{"formula": "amorphous 1:2:1 indium-gallium-zinc oxide", "case": "O atom (neighbours Zn at 1.93 Å (which has 4 O), Ga at 1.96 Å (4 O), In at 2.14 Å (5 O), In at 2.58 Å (6 O); 2.04 Å from the defect) at an O vacancy holding one H (charge -1; as H on metal; the missing O was bonded to 1 In, 2 Ga and 1 Zn; nearest metals Ga at 1.8 Å, In at 2.0 Å, In at 2.2 Å, Zn at 2.5 Å and In at 3.2 Å)", "xc": "r2SCAN", "remark": "such values missed their lab check; a learned potential made the glass; the structure isn't a minimum in HSE06; metals trap two of the electrons, and in HSE06 such forms are almost never as stable as charge +1", "C_Q(¹⁷O) [MHz]": 3.63, "EFG asymmetry parameter η": 0.62}
{"formula": "amorphous InGaZnO4 of low density (5.24 g/cm³)", "case": "O atom (bonded to 1 In, 1 Ga and 1 Zn at 1.83 to 2.05 Å), defect-free, quenched sample 8", "xc": "r2SCAN with semicore states", "remark": "such values missed their lab check; a learned potential made the glass", "C_Q(¹⁷O) [MHz]": 4.69}